Crystal & Case & Method & Remark & NQCC C_Q for ¹⁷O [MHz] \\
\hline
a-InGaZnO$_4$ model prepared by cooling at 3 K/ps & O atom (bonded to 3 In and 1 Zn at 2.13 to 2.20 Å), pristine, quenched model 5 & HSE06 on r²SCAN geometries & such values missed their lab check; a learned potential made the glass & -3.03 \\
a-In–Ga–Zn–O with cation ratio In:Ga:Zn = 1:2:1 & O atom (bonded to 1 In and 2 Ga; 3.38 Å from the defect) at interstitial H (charge +1; as a hydroxyl; nearest metals In at 2.5 Å, Ga at 2.5 Å, In at 2.6 Å, Ga at 3.0 Å and Ga at 3.0 Å) & HSE06 on r²SCAN geometries & such values missed their lab check; a learned potential made the glass; includes a lasting rearrangement of the glass & 6.69 \\
a-In–Ga–Zn–O with cation ratio In:Ga:Zn = 5:1:3 & O atom (bonded to 3 In and 1 Zn; 2.57 Å from the defect) at an O vacancy holding one H (charge +1; as H on metal; the missing O was bonded to 3 In and 1 Zn; nearest metals Zn at 1.6 Å, In at 2.1 Å, In at 2.6 Å, Zn at 3.0 Å and In at 3.0 Å) & LAK on r²SCAN geometries & such values missed their lab check; a learned potential made the glass & 2.16 \\
amorphous In-Ga-Zn oxide (In:Ga:Zn = 2:1:1) & O atom (bonded to 1 Ga and 2 Zn; 3.82 Å from the defect) at an O vacancy (charge +2; the missing O was bonded to 3 In; nearest metals In at 2.2 Å, In at 2.5 Å, Ga at 2.7 Å, Zn at 2.7 Å and Zn at 2.8 Å) & HSE06 on r²SCAN geometries & such values missed their lab check; a learned potential made the glass; includes a lasting rearrangement of the glass & 4.96 \\